Calculated properties

DFT-LDA run on NiO2 [R-3m], sheet, 4 layers finished: E_vac − E_CBM = 7.2 eV
r2SCAN+rVV10 run on SnGeSeTe [Pm, no. 6] finished: volume = 28 A^3/atom
r2SCAN meta-GGA run on Ti2PBi [P63/mmc, no. 194], neutral point defect P_Bi, 32-atom supercell, elemental reference states finished: defect formation enthalpy ΔHf = -1.1 eV
DFT (PBEsol) run on La2ZnIrO6 [P21/c], (010) surface, 5.7 Å film finished: magnetization M = 0.1 μB per atom
optB88-vdW run on MgTiGa2 [P4/mmm], Al substituting for Mg, 1 in 8 finished: DOS within ~0.4 eV of EF = 0.426 states/eV per atom
DFT (PBEsol) run on Nb4B2SnP [P-6m2, no. 187] finished: DOS within ~0.4 eV of EF = 0.357 states/eV per atom
r2SCAN meta-GGA run on (11-20)-oriented CaYRh4Sn2 surface [P-6m2, no. 187], 8.9 Å thick film finished: surface energy per unit area = 1.3 J/m^2
r2SCAN+D3(BJ) run on scandium(III) sulfide (Sc2S3) [Fddd, no. 70], (0 0 1) facet, 5.5 Å thick film finished: E_vac − E_CBM = 3.7 eV
DFT (PBEsol) run on TaCrGe [P-62m], (10-10) surface, 5.8 Å film finished: work function = 4.5 eV
HSE06 hybrid DFT run on Ru4Rh [P-3m1], (0001) surface, 21.3 Å film finished: DOS within ~0.2 eV of EF = 0.835 states/eV per atom
HSE06 hybrid DFT run on Zr4N5 [C2/m], (001) surface, 6.8 Å film finished: work function = 3.6 eV
HSE06 hybrid DFT run on Ba2SrNBi [P4/mmm, no. 123], neutral point defect Va_Sr, 30-atom host supercell (remark: doubtful: the moment doesn't fit the electron count, so bands are partly filled on this k-mesh) finished: calculated highest occupied to lowest unoccupied eigenvalue gap = 0.000 eV, total magnetic moment per cell = 1.5 Bohr magnetons, maximum site-projected spin moment = 0.286 Bohr magnetons
HISS run on (0 1 0)-oriented Co3PdNi6 surface [P21/m, no. 11], 3.5 Å thick film finished: calculated Eg = 0.0 eV
DFT (PBEsol) run on Fe2Co [P-6m2, no. 187] finished: DOS within ~0.2 eV of EF = 1.501 states/eV per atom
MN12-L run on Rb5CuSb2 [R-3m] finished: calculated Eg = 0.6 eV
BEEF-vdW run on Hf5MoN6 [P-6m2, no. 187] finished: DOS within ~0.4 eV of EF = 0.405 states/eV per atom
PET-OMat-S (machine-learned potential) run on Co3PdNi2 [P4/mmm, no. 123] finished: K0 = 178 GPa
r2SCAN+rVV10 run on TaRh7 [Fm-3m, no. 225], point defect Fe_Rh (next to 12 Rh), site fraction 1/28 (remark: doubtful) finished: total magnetic moment per cell = 0.579 Bohr magnetons
HSEsol run on BaMg2PtAg [Fmm2, no. 42] finished: calculated Eg = 0.0 eV
DFT (PBEsol) run on UOTe [P4/nmm], Cl substituting for O, 1 in 8 (remark: doubtful) finished: substitution energy E_sub = 4.6 eV
HISS run on (1 1 0)-oriented SrMg2CrN4 surface [Pmn21, no. 31], 8.8 Å thick film finished: ionisation energy = 3.6 eV
DFT (PBEsol) run on (10-10)-oriented Sr3PtGa3Ge2 surface [P-62m, no. 189], 6.2 Å thick film finished: surface energy per unit area = 0.9 J/m^2
r2SCAN meta-GGA run on CdZn4S4Se [I-4m2, no. 119] finished: conduction-band effective mass = 0.17 m₀
r2SCAN meta-GGA run on TaNb2HfO8 [Pmmm] finished: volume = 12 A^3/atom